## MnPd9Au2 (space group P4/mmm), substitutional zinc on the gold site (Zn_Au), 1/4 substitution
PBEsol results
remark: doubtful
net spin moment of the cell: 9.577 μB

## CrGaF4 (space group C2/c), Si substituting for Ga, 1 in 6
PBEsol results
net spin moment of the cell: 19 μB
largest spin moment on one atom: 2.674 μB

## Ca2Al2O5 (space group Ima2), substitutional tungsten on the aluminum site (W_Al) (4-fold site), 1/8 substitution
PBEsol results
net spin moment of the cell: 1 μB

## tetragonal SrHfO3, substitutional sodium on the hafnium site (Na_Hf), doped with 25% sodium
GAM results
net spin moment of the cell: 3.002 μB
largest spin moment on one atom: 0.480 μB

## wolframite-type ScNbO4 (space group P2/c), substitutional rhenium on the niobium site (Re_Nb), doped with 12.5% rhenium
r2SCAN results
net spin moment of the cell: 2 μB
largest spin moment on one atom: 1.024 μB

## LaSe2 (space group C2/m), substitutional arsenic on the selenium site (As_Se) (next to 4 La and 1 Se), 1/16 substitution
r2SCAN+D3(BJ)-ATM results
net spin moment of the cell: 1 μB
largest spin moment on one atom: 0.300 μB

## MgTa2O6 (space group P42/mnm), Ru substituting for Ta, 1 in 8
r2SCAN+D3(BJ)-ATM results
net spin moment of the cell: 3 μB
largest spin moment on one atom: 1.766 μB

## Ca2MnBr6, neutral manganese antisite on the calcium site (Mn_Ca) in a sheet, cell size N_atoms = 27
r2SCAN results
net spin moment of the cell: 20 μB
largest spin moment on one atom: 4.641 μB

## BSeS (space group P-1), neutral lithium in an interstitial position (Li_i), cell size N_atoms = 36
PBEsol+D3(BJ) results
net spin moment of the cell: 1 μB
largest spin moment on one atom: 0.226 μB

## MgCd5S2Te4 (space group P3m1), Sb substituting for Te (site 3 of 4), 1 in 12
BEEF-vdW results
remark: doubtful: the moment doesn't fit the electron count, so bands are partly filled on this k-mesh
net spin moment of the cell: 0.549 μB
largest spin moment on one atom: 0.098 μB

## LaInF6 (space group Fm-3m), neutral native lanthanum interstitial (La_i), cell size N_atoms = 32
LDA results
remark: doubtful
net spin moment of the cell: 0.005 μB
largest spin moment on one atom: 0.000 μB

## K2AlH5 (space group P4/mmm), neutral H vacancy (1-fold site), 32-atom cell
r2SCAN+D3(BJ) results
net spin moment of the cell: 1 μB
largest spin moment on one atom: 0.037 μB

## NiHgF6 (space group R-3), neutral mercury vacancy (V_Hg), cell size N_atoms = 32
PBEsol+U results
net spin moment of the cell: 2 μB
largest spin moment on one atom: 0.189 μB

## TiMo3C2N2 (space group P3m1), neutral H interstitial, 32-atom cell
HSEsol results
net spin moment of the cell: 2.548 μB
largest spin moment on one atom: 0.415 μB

## H2CuSeO5 (space group P-1), neutral fluorine in an interstitial position (F_i), cell size N_atoms = 36
PBEsol+D3(BJ) results
remark: doubtful
net spin moment of the cell: 0.999 μB
largest spin moment on one atom: 0.612 μB

## Mn3O4 (space group I4_1/a), neutral oxygen vacancy (V_O), cell size N_atoms = 28
r2SCAN results
net spin moment of the cell: 12 μB
largest spin moment on one atom: 4.484 μB

## TaMoReSe6, substitutional bromine on the selenium site (Br_Se) (next to 1 Mo and 2 Re) in a sheet, 1/18 substitution
r2SCAN results
net spin moment of the cell: 1 μB
largest spin moment on one atom: 0.396 μB

## SiSe2 (space group P2_1/c), substitutional rhenium on the silicon site (Re_Si) (site 2 of 2), 1/8 substitution
r2SCAN+D3(BJ) results
net spin moment of the cell: 1 μB
largest spin moment on one atom: 0.569 μB

## Cu3PSe4 (space group Pmn2_1), substitutional molybdenum on the phosphorus site (Mo_P), 1/4 substitution
r2SCAN+rVV10 results
net spin moment of the cell: 1 μB
largest spin moment on one atom: 0.856 μB

## GaAlBN3 (space group Cmc2_1), neutral nitrogen vacancy (V_N) (site 1 of 3), cell size N_atoms = 24
r2SCAN results
remark: doubtful
net spin moment of the cell: 0.500 μB
largest spin moment on one atom: 0.051 μB

## GeBi4Te7 (space group P-3m1), Ni substituting for Bi (site 2 of 2), 1 in 12
r2SCAN+rVV10 results
remark: doubtful: the moment doesn't fit the electron count, so bands are partly filled on this k-mesh
net spin moment of the cell: 1.128 μB
largest spin moment on one atom: 1.018 μB

## YAlGe2O7 (space group C2), neutral germanium vacancy (V_Ge), cell size N_atoms = 33
LAK results
net spin moment of the cell: 4 μB
largest spin moment on one atom: 1.256 μB

## MnBiS2Cl (space group Pnma), neutral chlorine vacancy (V_Cl), cell size N_atoms = 40
r2SCAN results
remark: not the ground state; doubtful: the moment doesn't fit the electron count, so bands are partly filled on this k-mesh
net spin moment of the cell: 39.5 μB
largest spin moment on one atom: 4.528 μB

## alpha-Sr2VO4, substitutional tantalum on the vanadium site (Ta_V), 1/5 substitution
HSE06 results
net spin moment of the cell: 5 μB
largest spin moment on one atom: 1.026 μB

## K3NaFe2O8 (space group P-3m1), substitutional osmium on the iron site (Os_Fe), 1/4 substitution
r2SCAN+rVV10 results
net spin moment of the cell: 8 μB
largest spin moment on one atom: 1.401 μB

## orthorhombic ZnSiN2 (space group Pna21), Mn substituting for Si, 1 in 8
r2SCAN+rVV10 results
net spin moment of the cell: 3 μB
largest spin moment on one atom: 2.508 μB

## InGa3Al2N6 (space group P2), neutral gallium vacancy (V_Ga) (site 2 of 2), cell size N_atoms = 24
r2SCAN+D3(BJ) results
net spin moment of the cell: 3 μB
largest spin moment on one atom: 0.531 μB

## In2TiO5 (space group Cmcm), substitutional nitrogen on the oxygen site (N_O) (2-fold site), 1/30 substitution
PBEsol results
net spin moment of the cell: 1 μB
largest spin moment on one atom: 0.549 μB

## Zr3S4Se2 (space group P-3m1), V substituting for Zr (next to 6 S), 16.7% V
LDA+U results
remark: doubtful: the moment doesn't fit the electron count, so bands are partly filled on this k-mesh
net spin moment of the cell: 1.154 μB
largest spin moment on one atom: 1.396 μB

## GeBi2Te4 (space group R-3m), substitutional titanium on the bismuth site (Ti_Bi), 1/8 substitution
TASK results
net spin moment of the cell: 1 μB
largest spin moment on one atom: 0.974 μB

## Rb4Au2SbBi (space group Amm2), Cd substituting for Au, 1 in 8
RS-DDH results
remark: doubtful
net spin moment of the cell: 1 μB

## K3B6O10Cl (space group R3m), Ba substituting for K, 1 in 9
PBEsol results
net spin moment of the cell: 1 μB
largest spin moment on one atom: 0.107 μB